In3N2Sb in P31m, +2% uniaxial strain along [0001] by r²SCAN -> DOS within ~0.4 eV of EF 0.207 states/eV per atom, E_strained − E_unstrained 3.355 meV/atom, σ_uniaxial (tensile > 0) 2.468 GPa
indium sulfide (In3S4) in Fd-3m, (001) in-plane biaxial strain of -1% by AM05 -> DOS within ~0.4 eV of EF 0.333 states/eV per atom